Computed values

r2SCAN + SOC predicts that triclinic Hf2ON2 (P1) has a magnitude of the valence-band spin splitting of 0.00 meV, a coefficient α of the SOC-induced valence-band spin splitting of 0.10 eV Å, an energy separation of the spin-split conduction bands of 0.00 meV and a conduction-band spin-splitting constant α of 0.07 eV Å. r2SCAN + SOC gives trigonal Rb3NaTe2O6 (P-3m1) a magnitude of the valence-band spin splitting of 0.00 meV, a coefficient α of the SOC-induced valence-band spin splitting of 0.00 eV Å, an energy separation of the spin-split conduction bands of 0.00 meV and a conduction-band spin-splitting constant α of 0.00 eV Å. r2SCAN + SOC predicts that orthorhombic HfP2S7 (Fddd) has a magnitude of the valence-band spin splitting of 0.00 meV, a coefficient α of the SOC-induced valence-band spin splitting of 0.00 eV Å, an energy separation of the spin-split conduction bands of 0.00 meV and a conduction-band spin-splitting constant α of 0.00 eV Å. r2SCAN + SOC predicts that orthorhombic ZrCuTlS3 (Cmcm) has a magnitude of the valence-band spin splitting of 0.00 meV, a coefficient α of the SOC-induced valence-band spin splitting of 0.00 eV Å, an energy separation of the spin-split conduction bands of 0.00 meV and a conduction-band spin-splitting constant α of 0.00 eV Å. r2SCAN + SOC predicts that monoclinic SnAuCsS3 (C2/m) has a magnitude of the valence-band spin splitting of 0.00 meV, a coefficient α of the SOC-induced valence-band spin splitting of 0.00 eV Å, an energy separation of the spin-split conduction bands of 0.00 meV and a conduction-band spin-splitting constant α of 0.00 eV Å. r2SCAN + SOC predicts that CuScSb2S5 (Cmc21) has a magnitude of the valence-band spin splitting of 0.00 meV, a coefficient α of the SOC-induced valence-band spin splitting of 0.11 eV Å, an energy separation of the spin-split conduction bands of 0.00 meV and a conduction-band spin-splitting constant α of 0.23 eV Å. r2SCAN + SOC gives SrCa2FeH8 (P-3m1) a magnitude of the valence-band spin splitting of 0.00 meV, a coefficient α of the SOC-induced valence-band spin splitting of 0.00 eV Å, an energy separation of the spin-split conduction bands of 0.00 meV and a conduction-band spin-splitting constant α of 0.00 eV Å. r2SCAN + SOC predicts that tetragonal AgFr2Cl5 (I4mm) has a magnitude of the valence-band spin splitting of 7 meV, a coefficient α of the SOC-induced valence-band spin splitting of 0.10 eV Å and an energy separation of the spin-split conduction bands of 0.00 meV.